At the PBEsol on HSE06 geometries level, La on Hf's site next to interstitial Cu in monoclinic HfO2 (P21/c) (charge +1, spin 1/2, about C1 symmetry, nucleus: Cu with 4 O at 1.91 to 1.92 Å and 2 Hf at 2.56 Å, part of the defect and with the most spin) shows a net spin on the atom (in its Voronoi cell) of 0.503 electrons. According to r2SCAN on HSE06 geometries, Au on a lattice site paired with Na at an interstitial site in Si-I (charge -1, spin 1/2, about C1 symmetry, nucleus: Au with 4 Si at 2.33 to 2.50 Å and 1 Na at 2.57 Å, part of the defect, 2.5 Å from the atom with the most spin) has a net spin on the atom (in its Voronoi cell) of 0.179 electrons. At the HSE06 level, a Ti-for-Hf substitution paired with a missing O atom in hafnon (HfSiO4) (charge +1, spin 1/2, about Cs symmetry, nucleus: Si with 4 O at 1.62 to 1.63 Å, 3.46 Å from the atom with the most spin) shows a net spin on the atom (in its Voronoi cell) of 0.002 electrons, a net s spin on the atom (in its PAW sphere) of 0.001 electrons and a net p spin on the atom (in its PAW sphere) of 0.001 electrons. According to DD-PBE0 on HSE06 geometries, an As-for-Si substitution paired with a Ti-for-Si substitution in 4H-SiC (4H polytype, charge 0, spin 1/2, on the hexagonal site of Si and the quasi-cubic site of Si, about Cs symmetry, nucleus: Si with 4 C at 1.83 to 1.90 Å, 3.11 Å from the atom with the most spin, mean of 2 alike) has a net spin on the atom (in its Voronoi cell) of 0.007 electrons. According to PBEsol on HSE06 geometries, an O-for-As substitution paired with a Sn-for-Ga substitution in zinc-blende GaAs (charge +1, spin 1/2, about C3v symmetry, nucleus: Sn with 3 As at 2.61 Å and 1 O at 2.97 Å, part of the defect and with the most spin) (remark: this charge is never the stable one) has a net spin on the atom (in its Voronoi cell) of 0.306 electrons. According to PBEsol on HSE06 geometries, a W-for-Zr substitution in monoclinic ZrO2 (charge +1, spin 1/2, about C1 symmetry, nucleus: W with 7 O at 1.91 to 2.24 Å, part of the defect and with the most spin) has a net spin on the atom (in its Voronoi cell) of 0.677 electrons. At the HSE06 level, a Cr-for-Ga substitution in zinc-blende GaP (F-43m, No. 216) (charge 0, spin 3/2, about C3v symmetry, nucleus: Ga with 4 P at 2.36 to 2.38 Å, 3.83 Å from the atom with the most spin, mean of 6 alike) shows a net spin on the atom (in its Voronoi cell) of 0.005 electrons, a net s spin on the atom (in its PAW sphere) of 0.004 electrons, a net p spin on the atom (in its PAW sphere) of 0.005 electrons and a net d spin on the atom (in its PAW sphere) of -0.003 electrons. At the DD-PBE0 on HSE06 geometries level, a Hf-for-La substitution paired with a Sr-for-La substitution in hexagonal La2O3 (charge +1, spin 1/2, about C1 symmetry, nucleus: La with 8 O at 2.34 to 2.86 Å, 2.81 Å from the atom with the most spin) (remark: a lower, rearranged state exists) shows a net spin on the atom (in its Voronoi cell) of -0.006 electrons. According to r2SCAN on HSE06 geometries, an Ag-for-Zn substitution paired with H at an interstitial site in wurtzite ZnO (P6_3mc, No. 186) (charge +1, spin 1/2, about Cs symmetry, nucleus: Ag with 3 O at 2.02 to 2.17 Å and 1 H at 2.05 Å, part of the defect and with the most spin) (remark: sensitive to the k-mesh) has a net spin on the atom (in its Voronoi cell) of 0.328 electrons. According to HSE06, an As-for-N substitution paired with a Mn-for-Ga substitution in wurtzite GaN (P6_3mc, No. 186) (charge 0, spin 2, about C3v symmetry, nucleus: Mn with 3 N at 1.99 to 2.00 Å and 1 As at 2.31 Å, part of the defect and with the most spin) has a net spin on the atom (in its Voronoi cell) of 3.965 electrons, a net s spin on the atom (in its PAW sphere) of 0.029 electrons, a net p spin on the atom (in its PAW sphere) of 0.056 electrons and a net d spin on the atom (in its PAW sphere) of 3.780 electrons. At the DD-PBE0 on HSE06 geometries level, a Hf-for-Si substitution paired with a missing N atom in beta-Si3N4 (charge 0, spin 1/2, on the N site with 3 Si at a mean 1.73 Å, about Cs symmetry, nucleus: Hf with 4 N at 2.01 to 2.74 Å, part of the defect and with the most spin) shows a net spin on the atom (in its Voronoi cell) of 0.268 electrons. At the r2SCAN on HSE06 geometries level, a La-for-Zr substitution paired with a Ta-for-Hf substitution in HfZrO4 (Pc, No. 7) (polar orthorhombic phase, Hf and Zr in alternate (001) planes, charge -1, spin 1/2, about C1 symmetry, nucleus: Ta with 7 O at 1.93 to 2.30 Å, part of the defect and with the most spin) shows a net spin on the atom (in its Voronoi cell) of 0.639 electrons. According to HSE06, a vanadium-for-In substitution in bixbyite In2O3 (Ia-3, No. 206) (charge 0, spin 1, on the In site with 6 O at a mean 2.19 Å, about C2 symmetry, nucleus: In with 6 O at 2.14 to 2.23 Å, 3.33 Å from the atom with the most spin, mean of 2 alike) has a net spin on the atom (in its Voronoi cell) of 0.005 electrons, a net s spin on the atom (in its PAW sphere) of 0.004 electrons and a net p spin on the atom (in its PAW sphere) of 0.002 electrons. At the DD-PBE0 on HSE06 geometries level, a Li-for-Ga substitution paired with a Si-for-Ga substitution in beta-Ga2O3 (charge +1, spin 1, on the Ga site with 4 O at a mean 1.84 Å and the Ga site with 4 O at a mean 1.84 Å, about C1 symmetry, nucleus: Si with 4 O at 1.61 to 1.67 Å, part of the defect, 3.52 Å from the atom with the most spin) shows a net spin on the atom (in its Voronoi cell) of 0.000 electrons. According to HSE06, a Co-for-Ti substitution in anatase TiO2 (charge 0, spin 1/2, about C2v symmetry, nucleus: Ti with 6 O at 1.92 to 2.00 Å, 3.03 Å from the atom with the most spin, mean of 2 alike) (remark: a lower, rearranged state exists) has a net spin on the atom (in its Voronoi cell) of 0.001 electrons, a net s spin on the atom (in its PAW sphere) of 0.001 electrons, a net p spin on the atom (in its PAW sphere) of 0.001 electrons and a net d spin on the atom (in its PAW sphere) of 0.001 electrons. According to DD-PBE0 on HSE06 geometries, O on P's site next to S on P's site in zinc-blende InP (F-43m) (charge +1, spin 1/2, about Cs symmetry, nucleus: In with 4 P at 2.55 to 2.58 Å, 4.39 Å from the atom with the most spin, mean of 2 alike) (remark: this charge is never the stable one) has a net spin on the atom (in its Voronoi cell) of 0.012 electrons. At the r2SCAN on HSE06 geometries level, a Pd-for-Al substitution in corundum (Al2O3) (charge -1, spin 1, about C3 symmetry, nucleus: Pd with 6 O at 2.07 to 2.18 Å, part of the defect and with the most spin) shows a net spin on the atom (in its Voronoi cell) of 1.342 electrons. At the r2SCAN on HSE06 geometries level, Bi on a lattice site paired with P on a lattice site in diamond-cubic Ge (Fd-3m, No. 227) (at the measured lattice, charge +1, spin 1/2, about Cs symmetry, nucleus: Ge with 3 Ge at 2.43 Å and 1 Bi at 2.70 Å, 4.48 Å from the atom with the most spin) (remark: this charge is never the stable one) shows a net spin on the atom (in its Voronoi cell) of 0.068 electrons. According to PBEsol on HSE06 geometries, N on O's site next to N on O's site in rutile SnO2 (P42/mnm) (charge +1, spin 1/2, about C1 symmetry, nucleus: Sn with 5 O at 2.05 to 2.10 Å and 1 N at 2.17 Å, 2.95 Å from the atom with the most spin) (remark: this charge is never the stable one) has a net spin on the atom (in its Voronoi cell) of 0.016 electrons. At the r2SCAN on HSE06 geometries level, a Ge-vacancy complex in cubic diamond (C) (charge 0, spin 1, about D3d symmetry, nucleus: C with 3 C at 1.51 to 1.53 Å and 1 Ge at 2.02 Å, with the most spin, mean of 6 alike) shows a net spin on the atom (in its Voronoi cell) of 0.227 electrons. According to DD-PBE0 on HSE06 geometries, a W-for-In substitution paired with a missing Ga atom in InGaZnO4 (P2/m, No. 10) (Ga and Zn ordered in rows, charge -1, spin 1/2, on the In site with 6 O at a mean 2.19 Å, about C1 symmetry, nucleus: Ga with 5 O at 1.79 to 2.14 Å, 3.62 Å from the atom with the most spin) (remark: sensitive to the k-mesh) has a net spin on the atom (in its Voronoi cell) of 0.003 electrons. At the HSE06 level, an As-for-Si substitution paired with a Hf-for-Si substitution in alpha-quartz SiO2 (charge 0, spin 1/2, about C1 symmetry, nucleus: Si with 4 O at 1.61 to 1.62 Å, 3.11 Å from the atom with the most spin) (remark: this charge is never the stable one) shows a net spin on the atom (in its Voronoi cell) of 0.009 electrons, a net s spin on the atom (in its PAW sphere) of 0.002 electrons, a net p spin on the atom (in its PAW sphere) of 0.005 electrons and a net d spin on the atom (in its PAW sphere) of 0.004 electrons. At the DD-PBE0 on HSE06 geometries level, a Ti-for-B substitution in zinc-blende BN (charge -1, spin 1, about Td symmetry, nucleus: Ti with 4 N at 1.89 Å, part of the defect and with the most spin) shows a net spin on the atom (in its Voronoi cell) of 1.571 electrons.